First-principles data

| compound | space group | theory | result |
|---|---|---|---|
| cerium yttrium sulfide CeY4S7 | Cm | r²SCAN | shear elastic modulus 38.1 GPa; modulus of elasticity 98 GPa |
| Ge3Se2S | P3m1 | r²SCAN+rVV10 | theoretical density 5.11 g/cm3; signed distance to the hull of all other phases (positive above) 73 meV per atom; cohesive energy per atom 3.63 eV/atom |